Simulation summary

We ran DD-PBE0 on HSE06 geometries on B(Si)–O(C) in 4H-SiC (4H polytype, charge 0, spin 1/2, on the hexagonal site of C and the quasi-cubic site of Si, about Cs symmetry, nucleus: Si with 4 C at 1.88 to 1.90 Å, 3.06 Å from the atom with the most spin, mean of 2 alike) (remark: the isotropic part lacks core polarization) and found that its isotropic ²⁹Si hyperfine coupling a is -38.7 MHz and its axial ²⁹Si hyperfine coupling b (A∥ = a + 2b) is -2.13 MHz.

When Sn(Si)–V(Si) in diamond cubic Si [Fd-3m] (charge 0, spin 1, about D3d symmetry, nucleus: Si with 3 Si at 2.35 to 2.40 Å and 1 Sn at 2.86 Å, with the most spin, mean of 6 alike) is calculated with PBEsol on HSE06 geometries (remark: the ground state is unsure; the isotropic part lacks core polarization), the isotropic ²⁹Si hyperfine coupling a is -58.2 MHz and the axial ²⁹Si hyperfine coupling b (A∥ = a + 2b) is -8.08 MHz.